Compound; Symmetry; Method; Remark; Formation energy referenced to the Pm-3m phases of Ba3SnO and Ba3GeO [meV atom⁻¹]
cubic ordered Ba3Sn0.5Ge0.5O; Fm-3m, #225; AM05; doubtful: the cell and its end members may not have kept one structure; 2.514